Calculated properties

An In atom (neighbours O at 2.00, 2.12, 2.13 and 2.18 Å; H at 1.93 Å; nearest metal Ga at 3.08 Å; 1.93 Å from the defect) at an O vacancy holding one H (charge 0; as H on metal; the missing O was bonded to 2 In and 1 Zn; nearest metals In at 1.8 Å, In at 2.0 Å, In at 2.6 Å, Ga at 3.2 Å and Ga at 3.3 Å) in amorphous InGaZnO₄ generated with a cooling rate of 270 K/ps was studied in LAK on r2SCAN geometries (remark: a learned potential made the glass; this form is never the stable one in HSE06), where its net s spin on the atom (in its PAW sphere) equals 0.005 electrons, its net p spin on the atom (in its PAW sphere) equals 0.008 electrons and its net d spin on the atom (in its PAW sphere) equals 0.002 electrons.